Cu in Fm3̄m, no. 225, cleavage through a sheet of Al on Cu sites in the (111) plane, aluminum sheet concentration 18.09/nm², equivalent to 1 in each primitive planar cell, neutral supercell, split at an interlayer distance of 2.06 Å / PBEsol on rescaled r2SCAN geometries (remark: the same calculation in r2SCAN missed its lab check) / relaxed ΔW_sep per Al atom (bulk-to-surface E_seg, negative if embrittling) -0.22 eV / relative change in relaxed W_sep vs. the pure crystal -19.1 %